{"formula": "hydrogen interstitial defect in amorphous In-Ga-Zn oxide of metal composition In:Ga:Zn = 2:2:1", "xc": "r²SCAN", "remark": "a learned potential made the glass; the activation energy is too high, to judge by measurements", "standard deviation over samples of the long-range migration barrier from the deepest site (charge +1) [eV]": 0.12}